Relaxed structures from a DFT study of C on Hf's site near the interface of monoclinic HfO2(001) on amorphous SiO2

They can include metastable forms and reference structures, such as a clean host or a free molecule. Learned potentials proposed many of the starting structures, and made any amorphous part.

A periodic cell (CHf49O178Si39, charge -2), relaxed in r2SCAN:
267
Lattice="11.4649 0 0 0.1224 11.5557 0 0 0 26.6217" pbc="T T T"
O 0.455 4.08 0.029
O 3.444 11.392 0.043
O 10.437 1.795 0.123
O 1.051 6.784 0.14
O 3.066 8.69 0.092
O 6.228 4.287 0.349
O 2.733 2.351 0.51
O 9.554 5.362 0.458
O 7.386 0.269 0.641
O 0.7 9.536 0.574
O 5.207 6.967 0.74
Hf 5.606 11.44 0.698
Hf 10.41 9.061 0.98
Hf 0.747 2.236 1.231
Hf 7.839 4.48 1.312
Hf 9.075 0.741 1.422
Hf 4.722 3.283 1.442
Hf 0.205 5.649 1.539
Hf 2.415 10.018 1.468
O 1.228 0.374 1.817
O 8.294 2.645 1.849
O 3.604 4.841 1.809
Hf 6.973 8.089 1.761
O 5.862 9.72 1.857
O 10.619 7.34 2.044
O 5.505 1.479 2.386
O 10.11 10.687 2.441
O 0.898 3.78 2.532
O 7.707 6.191 2.457
O 3.203 8.521 2.727
O 3.936 11.03 2.712
O 10.785 1.756 2.757
O 8.577 8.673 2.78
O 6.306 4.032 2.872
O 1.533 6.272 2.934
O 10.241 5.078 3.175
O 8.111 0.536 3.316
O 3.532 2.814 3.26
O 1.135 9.731 3.27
O 5.815 7.562 3.419
Hf 0.237 0 3.635
Hf 2.675 4.659 3.571
Hf 7.127 2.282 3.701
Hf 9.512 6.933 3.725
Hf 4.776 9.347 3.712
Hf 3.982 1.04 4.016
Hf 10.869 3.371 4.134
Hf 1.781 7.955 4.121
Hf 8.669 10.307 4.136
Hf 6.278 5.716 4.169
O 1.949 0.763 4.448
O 8.851 3.029 4.532
O 4.316 5.377 4.541
O 6.654 10.009 4.482
O 11.194 7.56 4.604
O 5.861 1.297 5.064
O 1.293 3.644 5.111
O 8.194 5.928 5.12
O 10.538 10.563 5.09
O 3.669 8.237 5.226
O 4.348 10.718 5.349
O 11.146 1.481 5.357
O 6.591 3.774 5.419
O 8.935 8.389 5.416
O 2.058 6.122 5.482
O 3.598 2.05 5.936
O 10.484 4.438 5.944
O 1.356 9.004 5.934
O 8.27 11.317 5.963
O 5.952 6.63 6.057
Hf 1.595 1.756 6.268
Hf 8.478 4.058 6.334
Hf 10.851 8.629 6.348
Hf 6.266 10.958 6.281
Hf 3.911 6.367 6.392
Hf 9.914 0.427 6.708
Hf 5.308 2.751 6.723
Hf 3.101 9.654 6.748
Hf 0.782 5.067 6.757
Hf 7.696 7.351 6.791
O 6.717 9.13 7.136
O 2.137 11.456 7.072
O 8.981 2.251 7.158
O 4.382 4.544 7.187
O 11.321 6.868 7.265
O 6.212 1.054 7.682
O 1.655 3.37 7.729
O 10.879 10.29 7.676
O 8.571 5.665 7.787
O 3.999 7.965 7.818
O 4.779 10.528 7.946
O 0.098 1.304 7.969
O 7.022 3.635 8.021
O 2.445 5.924 8.084
O 9.351 8.202 8.063
O 8.829 0.091 8.546
O 1.992 9.297 8.53
O 4.275 2.431 8.57
O 11.135 4.704 8.63
O 6.654 7.033 8.712
Hf 7.913 1.878 8.905
Hf 5.668 8.812 8.948
Hf 1.089 11.12 8.875
Hf 3.321 4.212 8.983
Hf 10.241 6.518 9.064
Hf 4.714 0.6 9.287
Hf 0.162 2.903 9.367
Hf 7.1 5.205 9.434
Hf 9.386 9.842 9.359
Hf 2.499 7.559 9.46
O 2.715 0.239 9.693
O 7.398 9.535 9.752
O 9.639 2.44 9.899
O 5.097 4.888 9.898
O 0.532 7.101 9.951
O 11.261 10.121 10.23
O 6.594 0.834 10.275
O 2.017 3.172 10.319
O 8.954 5.394 10.436
O 4.428 7.731 10.431
O 5.139 10.23 10.532
O 0.462 0.989 10.559
O 7.331 3.294 10.555
O 2.829 5.597 10.67
O 9.691 7.921 10.755
O 4.321 1.623 11.09
O 2.111 8.855 11.133
O 8.97 10.959 11.163
O 11.253 3.886 11.275
Hf 2.319 1.198 11.524
Hf 9.216 3.635 11.595
Hf 4.712 5.924 11.647
O 6.712 6.119 11.557
Hf 7.066 10.452 11.613
Hf 0.121 8.264 11.719
Hf 6.134 2.194 11.802
Hf 10.754 11.535 11.839
Hf 3.853 9.465 11.914
Hf 1.558 4.586 12.035
Hf 8.427 7.024 12.355
O 7.543 8.755 12.395
O 3.043 11.152 12.393
O 5.006 3.841 12.535
O 1.468 6.9 12.606
O 11.015 9.846 12.745
O 9.644 1.65 12.829
O 2.527 2.879 12.844
O 7.207 0.669 12.905
O 4.012 7.731 13.045
O 7.609 3.078 13.065
O 9.371 4.924 13.121
O 5.474 10.483 13.114
O 0.696 0.665 13.161
O 10.494 7.073 13.182
O 3.293 5.398 13.308
Si 3.979 3.064 13.549
O 4.768 1.567 13.621
Si 2.723 6.891 13.617
Si 8.248 1.71 13.66
O 0.498 4.786 13.682
Si 10.608 5.59 13.945
Si 5.03 0.027 14.253
O 1.611 9.831 14.29
O 8.091 6.916 14.355
Si 0.838 11.296 14.473
O 3.793 3.414 15.076
O 2.314 7.411 15.108
O 3.942 10.993 15.115
O 10.804 11.039 15.095
O 8.188 1.695 15.292
O 6.126 0.256 15.413
O 10.441 5.423 15.557
Si 1.609 8.803 15.554
O 8.957 9.124 15.555
O 1.541 0.435 15.714
Si 8.221 7.67 15.747
O 11.518 8.63 15.939
Si 10.354 9.772 16.011
Si 6.868 1.412 16.241
Si 2.904 11.134 16.324
O 5.972 2.773 16.424
O 6.748 7.881 16.363
Si 4.558 3.593 16.469
O 4.672 5.198 16.635
O 2.409 9.622 16.723
O 8.993 6.9 16.985
Si 10.242 5.88 17.086
O 10.248 10.294 17.523
O 3.435 0.353 17.574
O 3.543 3.016 17.579
O 0.1 6.638 17.635
O 4.548 7.746 17.591
O 7.178 0.818 17.718
Si 6.066 8.339 17.733
Si 4.16 6.181 17.825
O 6.322 9.923 17.843
O 2.587 6.054 18.091
O 10.025 4.68 18.202
Si 3.105 1.71 18.409
O 1.529 1.71 18.736
Si 7.027 11.096 18.711
Si 1.185 6.405 18.799
O 4.989 5.624 19.092
O 6.63 7.693 19.122
Si 10.072 10.581 19.087
O 8.469 10.706 19.362
O 10.759 0.373 19.451
O 4.015 1.737 19.726
Si 10.713 4.38 19.675
O 0.663 5.175 19.713
O 1.333 7.725 19.697
Si 0.399 1.467 19.878
Si 6.111 6.401 19.947
O 5.943 11.363 19.877
O 11.023 2.834 19.992
O 10.743 9.387 19.958
O 7.352 5.422 20.214
O 1.81 10.145 20.489
Si 0.722 8.933 20.564
Si 4.841 0.774 20.722
O 9.771 4.875 20.892
O 1.185 1.012 21.24
O 5.354 6.777 21.336
Si 8.288 5.05 21.485
O 5.886 1.663 21.562
Si 2.2 11.243 21.637
O 3.808 11.548 21.576
O 5.167 4.139 21.818
O 7.713 3.645 22.118
O 0.549 8.51 22.111
Si 6.22 3.024 22.354
Si 4.96 5.635 22.422
O 8.233 6.301 22.526
O 3.461 5.711 22.957
O 1.751 10.611 23.07
Si 0.843 9.291 23.518
O 5.989 5.77 23.651
Si 7.312 6.671 23.842
O 5.982 2.627 23.904
O 6.886 8.214 24.052
O 10.892 9.754 24.123
O 1.614 4.58 24.302
O 10.095 0.621 24.359
O 11.055 2.996 24.435
Si 3.085 5.194 24.46
O 1.568 8.318 24.547
O 8.298 10.265 24.454
O 3.483 1.591 24.593
O 10.687 5.585 24.745
Si 9.792 10.675 24.855
Si 4.759 2.573 24.95
O 4.111 4.066 25.018
Si 0.222 4.362 25.059
O 8.128 6.125 25.117
Si 11.016 1.6 25.22
Si 7.114 9.4 25.189
O 3.169 6.462 25.416
O 1.086 1.124 25.638
O 5.89 10.354 25.609
Si 9.618 6.313 25.737
Si 2.151 7.648 25.936
Si 2.72 1.164 25.976
O 9.983 7.829 26.036
C 5.389 6.708 26.264
O 5.205 1.949 26.383
O 9.835 10.734 26.473
O 7.554 8.626 26.571

A periodic cell (CHf49O178Si39, charge +1, net moment 1 μB), relaxed in HSE06:
267
Lattice="11.4649 0 0 0.1224 11.5557 0 0 0 26.6217" pbc="T T T"
O 10.53 1.838 0.116
O 0.545 4.065 0.119
O 1.163 6.664 0.132
O 7.922 8.778 0.084
O 3.459 11.285 0.067
O 6.366 4.064 0.248
O 3.006 8.63 0.162
C 4.451 6.038 0.355
O 2.826 2.277 0.511
O 9.69 5.324 0.51
O 5.42 6.801 0.606
O 0.663 9.252 0.578
O 7.472 0.184 0.67
Hf 5.702 11.339 0.66
Hf 10.012 8.998 0.982
O 4.044 5.136 1.144
Hf 0.81 2.239 1.257
Hf 4.882 3.142 1.321
Hf 7.902 4.449 1.27
Hf 9.152 0.757 1.419
Hf 0.213 5.607 1.609
Hf 2.397 10.151 1.623
Hf 6.806 7.934 1.658
O 1.189 0.338 1.81
O 8.364 2.642 1.845
O 5.806 9.638 1.821
O 10.665 7.362 2.02
O 5.509 1.463 2.34
O 7.727 6.154 2.428
O 10.12 10.656 2.423
O 0.944 3.763 2.593
O 3.183 8.517 2.607
O 10.812 1.752 2.748
O 8.546 8.631 2.669
O 3.913 11.046 2.749
O 6.333 3.998 2.79
O 1.691 6.192 2.911
O 3.593 3.016 3.084
O 10.296 5.095 3.192
O 8.157 0.547 3.298
O 1.199 9.79 3.323
O 5.831 7.549 3.404
Hf 0.19 0.028 3.695
Hf 7.159 2.275 3.697
Hf 9.492 6.954 3.707
Hf 4.797 9.353 3.716
Hf 2.523 4.612 3.869
Hf 3.956 1.15 3.983
Hf 1.766 7.949 4.112
Hf 8.643 10.283 4.108
Hf 10.822 3.358 4.172
Hf 6.285 5.672 4.16
O 1.935 0.872 4.378
O 6.63 10.019 4.425
O 8.846 3.038 4.521
O 4.296 5.379 4.458
O 11.213 7.545 4.568
O 5.827 1.333 5.008
O 8.198 5.934 5.091
O 3.64 8.246 5.143
O 10.52 10.569 5.065
O 1.26 3.655 5.157
O 8.944 8.387 5.345
O 4.346 10.74 5.316
O 11.152 1.476 5.353
O 6.593 3.789 5.372
O 2.061 6.072 5.467
O 3.57 2.152 5.827
O 1.355 8.965 5.912
O 8.25 11.299 5.91
O 10.472 4.41 5.956
O 5.945 6.608 6.008
Hf 1.586 1.745 6.307
Hf 10.845 8.628 6.341
Hf 6.247 10.964 6.274
Hf 8.461 4.07 6.359
Hf 3.928 6.372 6.39
Hf 9.877 0.419 6.723
Hf 5.305 2.771 6.717
Hf 3.097 9.662 6.733
Hf 0.738 5.083 6.844
Hf 7.683 7.359 6.784
O 2.135 11.459 7.024
O 8.954 2.245 7.128
O 6.694 9.13 7.081
O 4.37 4.555 7.151
O 11.304 6.876 7.256
O 6.183 1.056 7.633
O 10.866 10.279 7.645
O 1.629 3.356 7.728
O 8.553 5.666 7.762
O 3.987 7.966 7.754
O 4.769 10.523 7.913
O 0.09 1.286 7.952
O 7.002 3.63 7.987
O 9.33 8.201 8.018
O 2.438 5.917 8.06
O 8.806 0.085 8.509
O 4.241 2.426 8.504
O 2.001 9.31 8.497
O 11.131 4.716 8.633
O 6.641 7.037 8.655
Hf 7.896 1.879 8.903
Hf 5.653 8.815 8.935
Hf 1.076 11.114 8.88
Hf 3.312 4.215 8.986
Hf 10.208 6.532 9.085
Hf 4.684 0.602 9.278
Hf 0.144 2.892 9.39
Hf 7.083 5.217 9.443
Hf 9.365 9.834 9.363
Hf 2.474 7.564 9.462
O 2.691 0.265 9.659
O 7.376 9.538 9.719
O 9.62 2.441 9.866
O 5.083 4.89 9.862
O 0.513 7.106 9.931
O 6.57 0.853 10.238
O 11.246 10.145 10.201
O 2.01 3.189 10.312
O 8.949 5.387 10.395
O 4.414 7.747 10.377
O 7.325 3.299 10.525
O 5.123 10.239 10.501
O 0.456 1.001 10.552
O 2.826 5.61 10.642
O 9.68 7.931 10.718
O 4.303 1.635 11.05
O 2.099 8.84 11.106
O 8.956 10.959 11.127
O 11.239 3.867 11.257
Hf 2.311 1.218 11.532
O 6.704 6.127 11.504
Hf 9.204 3.631 11.592
Hf 4.698 5.926 11.632
Hf 7.049 10.465 11.598
Hf 0.106 8.256 11.719
Hf 6.114 2.206 11.789
Hf 10.742 11.539 11.836
Hf 3.847 9.471 11.896
Hf 1.545 4.595 12.038
O 3.01 11.143 12.335
Hf 8.395 7.039 12.397
O 7.511 8.767 12.369
O 4.998 3.863 12.481
O 1.454 6.88 12.581
O 10.987 9.839 12.71
O 9.619 1.657 12.789
O 7.191 0.678 12.867
O 2.534 2.894 12.854
O 7.598 3.076 13.033
O 4.004 7.699 12.979
O 9.336 4.945 13.093
O 5.446 10.517 13.074
O 0.668 0.642 13.161
O 10.469 7.069 13.16
O 3.278 5.387 13.267
Si 3.992 3.117 13.545
O 4.766 1.605 13.59
Si 8.232 1.71 13.64
O 0.458 4.779 13.647
Si 2.716 6.881 13.587
Si 10.577 5.587 13.936
Si 5.024 0.058 14.231
O 1.594 9.812 14.26
O 8.065 6.936 14.369
Si 0.81 11.267 14.476
O 3.922 3.542 15.054
O 2.327 7.402 15.065
O 3.916 11.045 15.064
O 10.784 10.987 15.096
O 8.188 1.687 15.259
O 6.125 0.262 15.38
O 10.427 5.407 15.537
Si 1.618 8.786 15.528
O 8.965 9.081 15.615
O 1.509 0.4 15.711
Si 8.211 7.639 15.795
O 11.539 8.596 15.931
Si 10.369 9.728 16.042
Si 6.89 1.387 16.235
Si 2.894 11.117 16.294
O 6.748 7.84 16.424
O 5.998 2.736 16.459
Si 4.608 3.586 16.501
O 2.445 9.592 16.673
O 4.774 5.156 16.82
O 8.984 6.831 16.997
Si 10.244 5.83 17.082
O 3.512 2.96 17.494
O 3.412 0.311 17.557
O 0.099 6.59 17.629
O 10.313 10.229 17.56
O 7.235 0.763 17.683
O 4.555 7.719 17.659
Si 6.066 8.319 17.788
Si 4.17 6.165 17.938
O 6.328 9.9 17.869
O 2.586 6.019 18.097
O 10.039 4.621 18.186
Si 3.077 1.681 18.358
O 1.509 1.691 18.704
Si 7.065 11.071 18.704
Si 1.181 6.364 18.795
Si 10.099 10.542 19.113
O 6.623 7.704 19.198
O 4.904 5.701 19.302
O 8.495 10.663 19.363
O 10.766 0.342 19.467
O 3.995 1.724 19.667
Si 10.723 4.338 19.658
O 0.665 5.139 19.713
O 1.325 7.68 19.704
Si 0.403 1.442 19.86
O 5.992 11.393 19.865
O 11.027 2.802 20.008
O 10.77 9.376 20.028
Si 6.105 6.449 20.063
O 7.335 5.448 20.307
O 1.857 10.098 20.496
Si 0.759 8.897 20.571
Si 4.85 0.793 20.656
O 9.78 4.848 20.872
O 1.216 0.984 21.21
O 5.851 1.75 21.473
Si 8.326 5.022 21.504
O 5.465 6.836 21.518
O 3.849 11.554 21.544
Si 2.249 11.236 21.592
O 5.188 4.204 22.041
O 7.739 3.625 22.138
O 0.648 8.472 22.142
Si 6.25 3.015 22.354
Si 5.078 5.717 22.608
O 8.339 6.217 22.624
O 1.817 10.627 23.056
O 3.627 5.883 23.274
Si 0.88 9.349 23.478
O 6.079 2.448 23.875
O 6.091 5.817 23.862
Si 7.474 6.623 23.939
O 10.914 9.817 24.043
O 7.15 8.178 24.198
O 10.177 0.707 24.356
O 11.38 2.994 24.447
O 8.374 10.38 24.506
O 3.553 1.434 24.596
O 1.83 4.779 24.591
Si 3.359 5.149 24.68
O 1.533 8.473 24.691
O 10.785 5.496 24.764
Si 9.89 10.76 24.829
Si 4.862 2.373 24.896
O 4.242 3.862 25.05
Si 0.399 4.374 25.141
Si 11.145 1.619 25.225
O 8.234 6.063 25.251
Si 7.324 9.399 25.261
O 1.157 1.036 25.689
O 5.992 10.195 25.666
O 3.839 6.23 25.842
Si 9.755 6.234 25.762
Si 2.781 1.075 25.984
O 10.185 7.748 25.998
Si 1.444 8.149 26.272
O 5.284 1.766 26.355
O 10.025 10.753 26.453

A periodic cell (CHf49O178Si39), relaxed in HSE06:
267
Lattice="11.4649 0 0 0.1224 11.5557 0 0 0 26.6217" pbc="T T T"
O 10.529 1.833 0.112
O 0.542 4.058 0.115
O 1.127 6.682 0.115
O 2.937 8.728 0.13
O 7.897 8.793 0.09
O 3.516 11.356 0.095
O 6.368 4.097 0.262
C 4.435 6.07 0.372
O 2.833 2.325 0.514
O 9.687 5.311 0.504
O 0.607 9.245 0.543
O 5.406 6.827 0.624
O 7.449 0.211 0.67
Hf 5.668 11.336 0.687
Hf 10.049 8.991 0.957
O 4.034 5.158 1.157
Hf 0.814 2.22 1.257
Hf 4.883 3.165 1.326
Hf 7.913 4.454 1.279
Hf 9.137 0.749 1.405
Hf 0.241 5.626 1.581
Hf 2.431 10.051 1.555
Hf 6.821 7.941 1.666
O 1.21 0.317 1.785
O 5.834 9.641 1.849
O 8.366 2.643 1.854
O 10.656 7.346 2.016
O 5.515 1.483 2.346
O 7.735 6.152 2.437
O 10.11 10.66 2.412
O 0.96 3.758 2.59
O 10.825 1.743 2.746
O 3.219 8.533 2.741
O 8.557 8.625 2.685
O 3.951 11.043 2.731
O 6.338 4.005 2.803
O 1.699 6.196 2.919
O 3.602 3.017 3.095
O 10.303 5.085 3.192
O 8.152 0.543 3.299
O 1.163 9.74 3.275
O 5.855 7.549 3.43
Hf 0.343 11.545 3.647
Hf 7.164 2.272 3.693
Hf 9.508 6.945 3.7
Hf 4.802 9.35 3.733
Hf 2.528 4.611 3.863
Hf 3.966 1.133 3.964
Hf 1.797 7.953 4.125
Hf 8.659 10.279 4.097
Hf 10.834 3.35 4.153
Hf 6.292 5.676 4.162
O 1.948 0.85 4.376
O 6.657 10.019 4.45
O 8.855 3.032 4.524
O 4.303 5.381 4.47
O 11.222 7.537 4.575
O 5.833 1.322 5.011
O 8.206 5.927 5.099
O 10.532 10.558 5.058
O 1.268 3.648 5.154
O 3.672 8.229 5.22
O 4.354 10.737 5.329
O 11.166 1.467 5.351
O 6.601 3.776 5.38
O 8.953 8.381 5.36
O 2.07 6.062 5.481
O 3.577 2.143 5.826
O 1.368 8.984 5.912
O 8.268 11.303 5.917
O 10.483 4.404 5.956
O 5.959 6.591 6.033
Hf 1.594 1.733 6.29
Hf 8.473 4.065 6.349
Hf 10.857 8.625 6.328
Hf 6.268 10.959 6.269
Hf 3.938 6.372 6.398
Hf 9.896 0.417 6.705
Hf 5.308 2.76 6.707
Hf 3.115 9.654 6.748
Hf 0.744 5.076 6.834
Hf 7.697 7.354 6.779
O 2.149 11.457 7.036
O 8.967 2.242 7.132
O 6.704 9.123 7.095
O 4.377 4.542 7.159
O 11.315 6.873 7.261
O 6.195 1.055 7.639
O 10.876 10.28 7.644
O 1.636 3.353 7.727
O 8.565 5.663 7.767
O 3.997 7.955 7.796
O 4.783 10.517 7.925
O 0.1 1.284 7.955
O 7.015 3.628 7.99
O 9.342 8.199 8.028
O 2.447 5.912 8.07
O 8.818 0.082 8.51
O 4.247 2.415 8.508
O 2.004 9.302 8.505
O 11.138 4.711 8.637
O 6.656 7.033 8.672
Hf 7.907 1.873 8.894
Hf 5.667 8.807 8.94
Hf 1.084 11.111 8.873
Hf 3.321 4.206 8.979
Hf 10.219 6.528 9.079
Hf 4.696 0.596 9.275
Hf 0.154 2.887 9.381
Hf 7.093 5.208 9.435
Hf 9.375 9.837 9.352
Hf 2.487 7.556 9.464
O 2.702 0.252 9.668
O 7.39 9.536 9.727
O 9.63 2.435 9.871
O 5.092 4.884 9.869
O 0.522 7.103 9.935
O 6.578 0.846 10.243
O 11.252 10.137 10.202
O 2.015 3.181 10.313
O 8.953 5.381 10.398
O 4.425 7.739 10.401
O 7.333 3.292 10.526
O 5.135 10.23 10.51
O 0.464 0.994 10.551
O 2.833 5.6 10.647
O 9.688 7.918 10.729
O 4.313 1.632 11.054
O 2.107 8.838 11.113
O 8.964 10.958 11.13
O 11.247 3.864 11.258
Hf 2.32 1.209 11.525
O 6.711 6.121 11.516
Hf 9.212 3.628 11.584
Hf 4.706 5.923 11.631
Hf 7.059 10.459 11.598
Hf 0.112 8.252 11.716
Hf 6.124 2.202 11.786
Hf 10.749 11.536 11.83
Hf 3.853 9.465 11.9
Hf 1.552 4.588 12.033
O 3.024 11.142 12.347
Hf 8.404 7.032 12.388
O 7.522 8.762 12.375
O 5.006 3.856 12.491
O 1.458 6.876 12.58
O 11.001 9.839 12.711
O 9.628 1.65 12.798
O 7.196 0.675 12.872
O 2.538 2.888 12.85
O 7.607 3.074 13.034
O 4.003 7.705 13.001
O 9.344 4.942 13.088
O 5.456 10.507 13.083
O 0.678 0.642 13.157
O 10.477 7.069 13.172
O 3.283 5.386 13.273
Si 3.994 3.106 13.543
O 4.772 1.598 13.595
Si 8.238 1.708 13.64
Si 2.715 6.878 13.591
O 0.468 4.777 13.65
Si 10.583 5.581 13.932
Si 5.027 0.052 14.231
O 1.595 9.808 14.265
O 8.062 6.928 14.367
Si 0.812 11.265 14.467
O 3.9 3.521 15.055
O 2.311 7.395 15.07
O 3.919 11.045 15.069
O 10.78 10.994 15.081
O 8.185 1.688 15.263
O 6.127 0.255 15.383
O 10.416 5.387 15.533
Si 1.614 8.785 15.534
O 8.965 9.082 15.598
O 1.505 0.394 15.711
Si 8.213 7.64 15.786
O 11.536 8.615 15.951
Si 10.36 9.742 16.031
Si 6.883 1.388 16.233
Si 2.892 11.116 16.294
O 6.755 7.852 16.426
O 5.987 2.735 16.454
Si 4.594 3.58 16.497
O 2.45 9.59 16.676
O 4.763 5.152 16.804
O 8.99 6.837 16.99
Si 10.24 5.823 17.074
O 3.505 2.961 17.504
O 10.273 10.272 17.538
O 3.402 0.315 17.559
O 0.106 6.573 17.604
O 4.552 7.716 17.643
O 7.217 0.772 17.688
Si 6.059 8.326 17.783
Si 4.168 6.162 17.927
O 6.305 9.91 17.868
O 2.587 6.013 18.098
O 10.03 4.624 18.188
Si 3.061 1.681 18.363
O 1.492 1.688 18.703
Si 7.04 11.081 18.708
Si 1.178 6.364 18.783
Si 10.073 10.557 19.098
O 6.609 7.718 19.197
O 4.912 5.698 19.283
O 8.471 10.671 19.363
O 10.74 0.354 19.467
O 3.97 1.725 19.678
Si 10.714 4.345 19.662
O 0.655 5.147 19.709
O 1.314 7.691 19.671
Si 0.388 1.443 19.865
O 5.969 11.403 19.87
O 11.022 2.809 20.01
O 10.749 9.374 19.98
Si 6.096 6.458 20.061
O 7.334 5.469 20.3
Si 0.733 8.9 20.546
O 1.83 10.102 20.475
Si 4.823 0.794 20.671
O 9.769 4.856 20.872
O 1.197 0.978 21.212
O 5.819 1.758 21.485
Si 8.315 5.036 21.506
O 5.439 6.845 21.504
O 3.82 11.544 21.546
Si 2.219 11.218 21.599
O 5.171 4.222 22.032
O 7.721 3.634 22.119
O 0.59 8.466 22.101
Si 6.23 3.031 22.355
Si 5.059 5.733 22.608
O 8.326 6.231 22.62
O 1.776 10.59 23.042
O 3.615 5.907 23.281
Si 0.823 9.308 23.468
O 6.082 5.833 23.849
O 6.079 2.479 23.877
Si 7.466 6.633 23.947
O 10.857 9.82 24
O 7.148 8.186 24.21
O 10.186 0.713 24.349
O 11.389 2.992 24.442
O 8.34 10.406 24.501
O 3.558 1.476 24.601
O 1.827 4.785 24.589
O 1.421 8.384 24.638
Si 3.349 5.181 24.696
O 10.769 5.482 24.754
Si 9.864 10.771 24.817
Si 4.868 2.409 24.911
O 4.253 3.902 25.048
Si 0.397 4.376 25.142
Si 11.155 1.62 25.227
O 8.218 6.03 25.24
Si 7.304 9.417 25.274
O 1.174 1.054 25.7
O 5.973 10.211 25.678
Si 9.74 6.219 25.756
O 3.822 6.259 25.858
Si 2.801 1.111 26
O 10.113 7.741 25.983
Si 1.519 8.178 26.258
O 5.296 1.806 26.363
O 9.994 10.764 26.438
